Compound & Symmetry & System & Method & Result \\
\hline
Ge4C & R-3m & - & r²SCAN & mean density of states in a window of roughly ±0.4 eV centred on E_F 0.083 states/eV per atom \\
AlAu(101) surface & P4/nmm & 8.8 Å thick film & r²SCAN+SOC & surface energy 1.18 J/m² \\
Al4NiIrRu2 & R-3m & neutral iridium-site vacancy (VIr), 32-atom simulation cell & r²SCAN & average outward relaxation of the first-neighbor shell around the defect -0.063 Å; maximum host-atom displacement Δr_max 0.065 Å \\
ZnCo2Sc2 & - & (100) film, ~10 Å thick, indexed on the ordered crystal's axes, outermost Co replaced by Ni & vdW-DF-cx & calculated energy gap 0.00 eV \\
CaYPS & R3m & - & GGA-PBEsol & calculated energy gap 0.35 eV \\
RhZrHf2 & P4/mmm & - & HSEsol & mean density of states in a window of roughly ±0.4 eV centred on E_F 0.768 states/eV per atom \\
Co2PdNi2 & - & (10-11) film, about 9 Å thick (on the ordered crystal's own axes), with Ru for the outermost Pd & r²SCAN & work function φ 4.72 eV \\
Hf3Cu2Zn3 & P-62m & Cd substituting for Cu, 1 in 6 & r²SCAN & substitution energy E_sub 1.09 eV \\